First-principles data

Crystal; Case; Method; Remark; Stable charge across the gap of In0.5Ga0.5As [e]
In on Al's site near the interface of Al2O3 on As-terminated In0.5Ga0.5As(001); 1.3 Å into the amorphous Al2O3 from interface 1, the upper As-terminated (001) face of In0.5Ga0.5As against Al2O3, at a site bonded to 4 O; DFT-r2SCAN; "one site in one model; shallow levels aren't counted"; 0.00